First-principles data

LAK on r²SCAN geometries gives an O atom (neighbours Ga at 1.83 Å (which has 4 O), Ga at 1.92 Å (3 O), In at 2.18 Å (6 O); 3.03 Å from the defect) at an O vacancy holding one H (charge -1; as H on metal; the missing O was bonded to 2 Ga and 1 Zn; nearest metals Ga at 1.6 Å, Zn at 1.6 Å, Ga at 1.9 Å, Zn at 3.6 Å and Ga at 3.8 Å) in amorphous InGaZnO4 (remark: such values missed their lab check; a learned potential made the glass; metals trap two of the electrons, and in HSE06 such forms are almost never as stable as charge +1; includes a lasting rearrangement of the glass) a quadrupole coupling C_Q of ¹⁷O of 5.92 MHz and a field-gradient asymmetry η of 0.16.